DFT results

r²SCAN gives Ta5Ga2Sb (Fmmm) a bulk resistivity times mean free path along the axis where the product is largest of 25.9 ×10⁻¹⁶ Ω m².
r2SCAN+rVV10 gives Bi2MgY (No. 129) a local magnetic moment on Y of 0.16 μB.
r²SCAN gives AsCo2PSr (No. 107) a volume per atom of 17.3 Å³/atom.
HSE06 gives ordered Na0.5Li0.5PO3 (No. 15) a calculated band gap Eg of 7.66 eV.
r²SCAN predicts that the 119Sn Mössbauer spectrum of CrSnF5 (Immm) has a chemical isomer shift of tin relative to SnO2 or CaSnO3 of 4.59 mm/s, a quadrupole splitting ΔEQ of Sn of 0.60 mm/s, a tin electric field gradient (Vzz) of 6.26 ×10²¹ V/m² and an asymmetry parameter of the electric field gradient at Sn of 0.99.
r²SCAN predicts that Hf2Ni2Pd (No. 127) has an electron occupation of the 5d subshell per hafnium atom of 3.1, an occupied Hf 5d band center relative to the Fermi level of -2.64 eV, an electron occupation of the 3d subshell per nickel atom of 8.8, an occupied Ni 3d band center relative to the Fermi level of -2.35 eV, an electron occupation of the 4d subshell per palladium atom of 9.2 and an occupied Pd 4d band center relative to the Fermi level of -3.30 eV.
r²SCAN gives Ba2CaO6Pt (No. 225) a plasma frequency ωp of 1.13 eV, an rms Fermi velocity ⟨v_F²⟩^(1/2) of 1.66 ×10⁵ m/s, a ρ0λ product of 72.6 ×10⁻¹⁶ Ω m² and a degree of spin polarization of the current of -100 %.
r2SCAN+U gives Fe2NiO8P2 (No. 4) a second-order elastic constant C46 of -11.1 GPa.
r²SCAN gives F6NpZn (No. 225) a calculated minimum direct band gap of 2.05 eV and a calculated Eg (with SOC) of 1.88 eV.
r²SCAN gives CuMgPt6 (No. 225) a reflectance at 450 nm of 65 %, a reflectance at 550 nm of 70 %, a reflectance at 633 nm of 74 % and a reflectance at 650 nm of 74 %.
r2SCAN+rVV10 gives AgHgITe (No. 160) an Ag–Te nearest-neighbor distance of 2.73 Å, a Hg–Te nearest-neighbor distance of 2.77 Å and an Ag–I nearest-neighbor distance of 2.86 Å.
r2SCAN+rVV10 gives SrAs2 (P21/c) a m* of holes at 19° from the a-axis of 0.53 mₑ, a hole effective mass along the b axis of 0.67 mₑ and a hole effective mass mh* at 19° from the (001) normal of 2.4 mₑ.
r²SCAN predicts that YAl3 (P63/mmc) has a CIE L* of 82, an a* (CIELAB colour) of 0.00, a b* value of -1 and a C* value in CIELAB color space of 1.
r2SCAN with spin–orbit coupling predicts that Cs2GaKP2 (No. 72) has a hole-band spin splitting of 0.00 meV, a linear spin-splitting coefficient for holes of 0.00 eV Å, a SOC-induced conduction-band spin splitting of 0.00 meV and a spin-splitting coefficient α for conduction electrons of 0.00 eV Å.
r²SCAN gives Sc6YZr2 (No. 187) an yttrium electric field gradient (Vzz) of -5.06 ×10²¹ V/m², an asymmetry parameter of the electric field gradient at Y of 0.00, a zirconium electric field gradient (Vzz) of 9.40 ×10²¹ V/m², an asymmetry parameter of the electric field gradient at Zr of 0.00, a modulus of the zirconium nuclear quadrupole coupling e²Qq/h of 40.0 MHz and a position of the highest-frequency peak in the zirconium NQR spectrum of 12.0 MHz.
r2SCAN+rVV10 gives triclinic boric acid (No. 2) an average volume of hydrogen atoms by Bader partitioning of 1.5 Å3, an average volume of boron atoms by Bader partitioning of 1.5 Å3 and an average volume of oxygen atoms by Bader partitioning of 17.0 Å3.